Simulation summary

## LuFrF4 (space group C2/c, no. 15)
r2SCAN results
average Fr Bader charge: 0.95 e
average Lu Bader charge: 2.33 e
average F Bader charge: -0.82 e

## NiCr3O6H6Cl2 (space group R-3m, no. 166)
r2SCAN+U results
average Ni Bader charge: 1.33 e
average Cr Bader charge: 1.48 e
average O Bader charge: -1.30 e
average H Bader charge: 0.60 e
average Cl Bader charge: -0.78 e

## TiCoTlS3 (space group P21/m, no. 11)
r2SCAN results
average Tl Bader charge: 0.64 e
average Co Bader charge: 0.62 e
average Ti Bader charge: 1.78 e
average S Bader charge: -1.01 e

## Zn2AuPt (space group I4/mmm, no. 139)
r2SCAN results
average Pt Bader charge: -0.73 e
average Au Bader charge: -0.50 e
average Zn Bader charge: 0.62 e